Simulation summary

1. CdTe(110) slab, 7.0 Å thick film: vdW-DF-C09 calculated lowest direct bandgap 1.606 eV; vs experiment: bulk CdTe (F-43m): band gap = 1.49 eV (300 K)
2. rhombohedral CoAlO$_{3}$(11$\bar{2}$0) slab (R$\bar{3}$, No. 148), 7.2 Å thick film: PET-MAD-S 1.6 (machine-learned potential) surface energy γ 2.30 J/m²